First-principles data

Task: estimate the r²SCAN+U result for MnAmTeO6 (C2/c).
Answer: magnetic moment per atom 1.11 μB per atom

Q: What does r²SCAN+rVV10 give for ISe4Tc3 (No. 14)?
A: The electron effective mass for density of states calculations is 1.9 m₀, the N_c at 300 K is 6.5e+19 cm^-3, the E_CB2 − E_CB1 is 0.09 eV, the hole eff. mass is 1.1 m₀, the density of states effective mass of holes is 1.6 m₀ and the effective density of states in the valence band at 300 K is 5.3e+19 cm^-3.

Task: estimate the r2SCAN result for PtSi2U2 (No. 12).
Answer: shortest Si–Si distance 2.38 Å, d_NN(Pt–Si) 2.40 Å and shortest U–U distance 2.56 Å

Q: What does HSE06 give for RhSbTh (No. 216)?
A: The calculated lowest direct bandgap is 1.66 eV, the calculated band gap with SOC is 1.15 eV and the calculated smallest direct gap including spin–orbit coupling (SOC) is 1.61 eV.

Task: estimate the r2SCAN result for La2Ga2Al (P4/mbm).
Answer: width of the energy range where the principal components of Re ε differ in sign 0.00 eV and interband ε_2 averaged over 800–2500 nm 36

Q: What does r2SCAN give for BaPtP (P213)?
A: The elastic constant C11 is 119 GPa, the elastic constant C12 is 71.9 GPa and the elastic constant C44 is 41.7 GPa.

Task: estimate the r²SCAN+rVV10 result for BiHgInS4 (Imma).
Answer: mean atomic volume 24.9 A^3/atom

Task: estimate the r²SCAN+rVV10 result for CrCuTe4 (No. 10).
Answer: avg. Bader charge (Cu) 0.20 e, avg. Bader charge (Cr) 0.98 e and avg. Bader charge (Te) -0.30 e